DFT results

At the PBEsol level, Na2AgAsS4 (No. 82) shows a frequency of the lowest Γ-point optical mode (negative values denote imaginary frequencies) of 37.85 cm-1. According to r2SCAN, SbAsP6 (No. 146) has a mean atomic volume of 22.1 Å³/atom. According to HSE06, CsScCdI6 (No. 149) (remark: without LO-TO splitting) has an ω_max(Γ) of 220 cm-1. According to r2SCAN, Hf2N2Se (P-3m1) (remark: doubtful) has a formation energy of -1.88 eV atom⁻¹.